When anti-CdCl2-type diyttrium carbide is calculated with r2SCAN+rVV10, the magnetic moment is 0.10 μ_B/atom.
We ran HSE06 on Al3F11H4Rb6 (space group Pmm2) and found that its computed minimum direct band gap is 6.94 eV and its computed Eg (with SOC) is 6.89 eV.
When GdHg10LiS8Se4 (space group P1) is calculated with HSE06, the computed minimum direct band gap is 1.05 eV.
When GaNaSi2Te6 (space group I4/mcm) is calculated with PBEsol, the crystal density is 4.72 g cm⁻³, the ΔE vs. competing phases is 27 meV per atom and the electronic density of states at the Fermi level N(EF) is 0.05 per eV per atom.
When Ir2O7Si2 (space group C2/m) is calculated with r²SCAN, the heat of formation is -1.70 eV/atom.
We ran r2SCAN+U+rVV10 on the (0001) MoO6Ta2 surface (space group P-31m) and found that its E_surf is 0.93 J m-2.
When AsMg3P (space group P3m1) is calculated with r²SCAN, the volume is 20.2 Å^3/atom.
When the (0001) Bi3S4 surface (space group R-3m) is calculated with r2SCAN+D4, the E_surf is 0.12 J m-2.
When carbon (space group Immm) is calculated with r²SCAN, the electronic dielectric permittivity εel (r2SCAN meta-GGA) is 5.26. When C (phase not stated) is measured, the electronic permittivity is 5.7 (298 K).
We ran r²SCAN on HoNi6PbPt24 (space group P4/mmm) (remark: 4f moments left out; the magnetic order is undecided) and found that its magnetic moment is 0.35 μ_B/atom.
We ran r²SCAN on the (101) AlCoGa surface (space group Pnma) (treated as non-magnetic) and found that its E_surf is 1.41 J m-2.
We ran r²SCAN on Ga6Mn (space group P21/m) and found that its magnetic moment is 0.00 μ_B/atom.